{"compound": "Al2GaRh3Th3", "space_group": "Amm2", "method": "DFT-LDA", "remark": "doubtful: it includes the strain energy of another functional's geometry", "mixing energy relative to ThRhAl and ThRhGa in the P-62m structure [meV/atom]": -3.749}